Calculations on Ga on Zn's site next to a vacancy of In in InGaZnO4 (space group P2/m) (Ga and Zn ordered in rows, charge -1, spin 1/2, on the In site with 6 O at a mean 2.19 Å, about Cs symmetry, nucleus: Ga with 4 O at 1.81 to 1.90 Å, part of the defect, 5.72 Å from the atom with the most spin) with PBEsol on HSE06 geometries (remark: the isotropic part lacks core polarization) yield a Fermi contact term for ⁶⁹Ga of -0.81 MHz and a Ga-69 dipolar hyperfine constant A_dip (A∥ = A_iso + 2A_dip) of 0.07 MHz.
Calculations on an interstitial O atom (O_i) in gallium(III) nitride (GaN) (charge -1, spin 1/2, about Cs symmetry, nucleus: Ga with 4 N at 1.95 to 1.99 Å, 4.31 Å from the atom with the most spin, mean of 2 alike) with PBEsol on HSE06 geometries (remark: this charge is never the stable one; the isotropic part lacks core polarization) yield a Fermi contact term for ⁶⁹Ga of -5.43 MHz and a Ga-69 dipolar hyperfine constant A_dip (A∥ = A_iso + 2A_dip) of 1.20 MHz.
With PBEsol on HSE06 geometries, we obtain for a vacancy on the Ga sublattice (V_Ga) in β-gallia (space group C2/m) (charge -2, spin 1/2, on the Ga site with 4 O at a mean 1.84 Å, about Cs symmetry, nucleus: Ga with 4 O at 1.83 to 1.87 Å, 4.29 Å from the atom with the most spin) (remark: the state is in doubt; the isotropic part lacks core polarization) a Fermi contact term for ⁶⁹Ga of -7.41 MHz and a Ga-69 dipolar hyperfine constant A_dip (A∥ = A_iso + 2A_dip) of 0.45 MHz.
Calculations on a vacancy on the As sublattice next to an interstitial H atom (V_As–H_i) in gallium(III) arsenide (GaAs) (charge +1, spin 1/2, about Cs symmetry, nucleus: Ga with 3 As at 2.46 to 2.48 Å and 1 H at 2.79 Å, with the most spin) with r2SCAN on HSE06 geometries (remark: this charge is never the stable one; the isotropic part lacks core polarization; in a test radical the isotropic part was over 25% off the all-electron value) yield a Fermi contact term for ⁶⁹Ga of 1547 MHz and a Ga-69 dipolar hyperfine constant A_dip (A∥ = A_iso + 2A_dip) of 72.1 MHz.